DFT results

a single WSe2 sheet on a polar monolayer Ga2Se3 substrate of the α-In2Se3 structure type (2×2 on √3×√3 cells, rotated by 30°, the polar layer strained to fit) was studied in r²SCAN+rVV10 (remark: not checked against measurements), where its biaxial strain of the α-In2Se3-type Ga2Se3 layer equals 1 % and its biaxial strain of the WSe2 layer equals 0.00 %.
monolayer ZrS2 on a polar monolayer of α-In2Se3-type Ga2Se3 (1×1 on 1×1 cells, the polar layer strained to fit) was studied in r²SCAN+rVV10 (remark: not checked against measurements), where its biaxial strain of the α-In2Se3-type Ga2Se3 layer equals -2.64 % and its biaxial strain of the ZrS2 layer equals 0.00 %.